{"compound": "CuAu(101) on MgO(001) (rock salt structure)", "method": "r2SCAN+rVV10", "remark": "this method failed a lab check: a work of adhesion's change between two substrates", "ideal work of separation (W_sep) [J/m²]": 0.71, "W_ad (capped at 2γ_metal) [J/m²]": 0.71, "Young–Dupré contact angle [°]": 119}
{"compound": "Al0.3125Ga0.6875As0.125P0.875/GaAs1−xPx (x = 0.875) on GaP(001)", "method": "HSE06 with spin–orbit coupling", "conduction band step from Al0.3125Ga0.6875As0.125P0.875 to GaAs0.125P0.875 [eV]": 0.180, "valence band step from GaAs0.125P0.875 to Al0.3125Ga0.6875As0.125P0.875 [eV]": -0.184, "theoretical band gap of Al0.3125Ga0.6875As0.125P0.875 [eV]": 2.099, "theoretical band gap of GaAs0.125P0.875 [eV]": 2.095}
{"compound": "CaIn2P2(0001) (P6_3/mmc) on RuSi(100) (P2_13)", "method": "r2SCAN+rVV10", "separation work [J/m²]": 2.61, "shortest distance across the interface [Å]": 2.62, "interface dipole [eV]": -0.31}
{"compound": "Y3TaO7(110) (C222_1)/PbS(111) (Fm-3m) heterostructure", "method": "r2SCAN+rVV10 with HSE06 band edges", "valence band step from PbS to Y3TaO7 [eV]": -2.92}
{"compound": "BN(0001) (P6_3/mmc)/HfO2(10-1) (P2_1/c) heterostructure", "method": "r2SCAN+rVV10 with HSE06 band edges", "valence band step from HfO2 to BN [eV]": 1.19, "conduction band step from HfO2 to BN [eV]": 1.04}
{"compound": "Sb(0001)/LaInO3(100) interface", "method": "r2SCAN+rVV10", "remark": "this method failed a lab check: a work of adhesion's change between two substrates", "ideal work of separation (W_sep) [J/m²]": 0.57, "W_ad (capped at 2γ_metal) [J/m²]": 0.57}
{"compound": "Ga2AsP(112) (P-4m2) [zincblende (110)]/CuAlSe2(110) (I-42d) heterostructure, lattice match 2", "method": "r2SCAN+rVV10 with dielectric-dependent hybrid r2SCAN band edges", "remark": "not checked against measurements", "valence band step from CuAlSe2 to Ga2AsP [eV]": 0.45, "conduction band step from CuAlSe2 to Ga2AsP [eV]": -0.27}
{"compound": "film of MnPt(001) (P4/mmm) on LaCuOSe(102) (P4/nmm)", "method": "r2SCAN+rVV10 with HSE06 band edges", "remark": "this method failed a lab check: a barrier's change between two metals on one substrate", "n-type Schottky barrier [eV]": 1.92, "p-type Schottky barrier [eV]": 0.70}